MgCdSSe (P6<sub>3</sub>mc) | HSE06 (remark: without LO-TO splitting) | highest zone-center phonon frequency: 345 cm⁻¹
Ba<sub>3</sub>CdN<sub>2</sub>O (P4/mmm), same cell size and shape as Ba<sub>3</sub>CoN<sub>2</sub>O | PBEsol (remark: without LO-TO splitting) | highest zone-center phonon frequency: 635 cm⁻¹
Ni<sub>2</sub>CuAl (I4/mmm), ε<sub>biax</sub> = +0.5% in the (001) plane | PBEsol (remark: without LO-TO splitting) | highest zone-center phonon frequency: 334 cm⁻¹
BeCdSeTe (Pmm2), ε<sub>biax</sub> = +0.5% in the (100) plane | PBEsol (remark: without LO-TO splitting) | highest zone-center phonon frequency: 461 cm⁻¹
Sc2SnSi3O11 (P1) | SevenNet-l3i5+D3(BJ) (machine-learned potential) (remark: without LO-TO splitting) | highest zone-center phonon frequency: 1050 cm⁻¹
Au<sub>2</sub>HgSiSSe<sub>3</sub> (Cm) | PET-MAD-S 1.6 (machine-learned potential) (remark: without LO-TO splitting) | highest zone-center phonon frequency: 492 cm⁻¹
Mn<sub>4</sub>Al<sub>3</sub>Si (P4/mmm), ε<sub>biax</sub> = +2.25% in the (001) plane | PBEsol (remark: without LO-TO splitting) | highest zone-center phonon frequency: 356 cm⁻¹
nickel germanide (P2<sub>1</sub>3) | PET-OMAD-S (machine-learned potential) (remark: without LO-TO splitting) | highest zone-center phonon frequency: 249 cm⁻¹
Cu<sub>2</sub>SiO<sub>3</sub> (Cmc2<sub>1</sub>), ε<sub>biax</sub> = +0.8% in the (100) plane | PET-MAD-S 1.6+D3(BJ) (machine-learned potential) (remark: without LO-TO splitting) | highest zone-center phonon frequency: 1155 cm⁻¹
SrTiPt<sub>2</sub>Ga (I-4m2) | HSE06 (remark: without LO-TO splitting) | highest zone-center phonon frequency: 240 cm⁻¹
TiAu<sub>3</sub> (P4/mmm) | PET-OMat-S (machine-learned potential) (remark: without LO-TO splitting) | highest zone-center phonon frequency: 225 cm⁻¹
Hf<sub>2</sub>Ge (I4/mcm), under uniaxial strain of +0.5% in the [110] direction | PBEsol (remark: without LO-TO splitting) | highest zone-center phonon frequency: 259 cm⁻¹
RbBiSTe (R3m) | r²SCAN (remark: without LO-TO splitting) | highest zone-center phonon frequency: 206 cm⁻¹
YAsO3 (R3m) | MACE-MPA-0 (machine-learned potential) (remark: without LO-TO splitting) | highest zone-center phonon frequency: 700 cm⁻¹
scandium tantalate (I-4m2), under uniaxial strain of -2.25% in the [001] direction, other dimensions fixed | PET-OMAD-S (machine-learned potential) (remark: without LO-TO splitting) | highest zone-center phonon frequency: 678 cm⁻¹
Ir<sub>4</sub>NiAu (P4/mmm) | LDA (remark: without LO-TO splitting) | highest zone-center phonon frequency: 253 cm⁻¹
Cd4MgS3Te2 (R3m) | r²SCAN (remark: without LO-TO splitting) | highest zone-center phonon frequency: 359 cm⁻¹
YTaN<sub>2</sub>O (Pmc2<sub>1</sub>) | PBEsol (remark: without LO-TO splitting) | highest zone-center phonon frequency: 917 cm⁻¹
ScZn<sub>2</sub> (P6/mmm) | HSE06 (remark: without LO-TO splitting) | highest zone-center phonon frequency: 217 cm⁻¹
MgCN2 (R-3m), +1.5% shear strain between [11-20] and [1-100] | r²SCAN (remark: without LO-TO splitting) | highest zone-center phonon frequency: 2142 cm⁻¹
TiRu<sub>5</sub>Si<sub>4</sub> (P4/mmm) | HSE06 (remark: without LO-TO splitting) | highest zone-center phonon frequency: 484 cm⁻¹
ScNb<sub>2</sub>Mo (Immm) | PET-MAD-S 1.6 (machine-learned potential) (remark: without LO-TO splitting) | highest zone-center phonon frequency: 268 cm⁻¹
SnGeO<sub>2</sub> (P4/nmm), under uniaxial strain of -1% in the [100] direction | rVV10 (remark: without LO-TO splitting) | highest zone-center phonon frequency: 506 cm⁻¹
Al<sub>2</sub>In<sub>2</sub>PAs<sub>3</sub> (C2/m), ε<sub>biax</sub> = +1.2% in the (001) plane | r²SCAN (remark: without LO-TO splitting) | highest zone-center phonon frequency: 245 cm⁻¹
Rb<sub>2</sub>PtSe<sub>2</sub> (Immm), same cell size and shape as Rb<sub>2</sub>PtS<sub>2</sub> | PBEsol (remark: without LO-TO splitting) | highest zone-center phonon frequency: 245 cm⁻¹
Cd<sub>3</sub>Sn<sub>2</sub>Se<sub>2</sub>Te<sub>3</sub> (R3m) | PBEsol (remark: without LO-TO splitting) | highest zone-center phonon frequency: 148 cm⁻¹
Sn<sub>2</sub>Ge<sub>5</sub>C (Cmm2), ε<sub>biax</sub> = +0.8% in the (100) plane | PET-OMat-S (machine-learned potential) (remark: without LO-TO splitting) | highest zone-center phonon frequency: 455 cm⁻¹
ScZr3C (Pm-3m), on the lattice of ScZr3O | PBEsol (remark: without LO-TO splitting) | highest zone-center phonon frequency: 578 cm⁻¹
SrCuSn (P6<sub>3</sub>/mmc) | PET-MAD-S 1.6 (machine-learned potential) (remark: without LO-TO splitting) | highest zone-center phonon frequency: 183 cm⁻¹
ScHBrI (P6<sub>3</sub>mc) | HSE06+D3 (remark: without LO-TO splitting) | highest zone-center phonon frequency: 942 cm⁻¹
Pt4NbW3 (I4/mmm) | HSE12 (remark: without LO-TO splitting) | highest zone-center phonon frequency: 214 cm⁻¹
Pb<sub>4</sub>Ta<sub>2</sub>O<sub>9</sub> (P6<sub>3</sub>/m) | r²SCAN (remark: without LO-TO splitting) | highest zone-center phonon frequency: 794 cm⁻¹